Calculated properties

Calculations on MgZnMo₂N₄ [R3m] with DFT-HSE06 yield a calculated band gap of 0.4 eV.
In the lab, B2O3 (P3121) shows a band gap of 9.0 eV (α, hexagonal). With DFT-HSE06, we obtain for α-boron oxide [P3₁21] a calculated band gap of 8.5 eV.
With DFT-r2SCAN, we obtain for BaIn₂ZrSe₆ [P2₁/c] a calculated band gap of 1.4 eV.
With DFT-r2SCAN, we obtain for HoMnFeSi₂ [Cccm] (remark: 4f levels left out) a calculated band gap of 0.0 eV.
Measurements on MgSe (zinc blende, F-43m) find a band gap of 4.05 eV (300 K). With DD-RSH-CAM with spin-orbit coupling, we obtain for rock-salt magnesium selenide [Fm3̄m] a calculated band gap of 3.0 eV.
Calculations on Sn3O5Te [P21] with r2SCAN+rVV10 yield a calculated band gap of 0.0 eV.
With r2SCAN+rVV10, we obtain for LaRuF₇ [Cmmm] a calculated band gap of 0.0 eV.
With DFT-r2SCAN, we obtain for NaFeO3 [C2/m] a calculated band gap of 1.5 eV.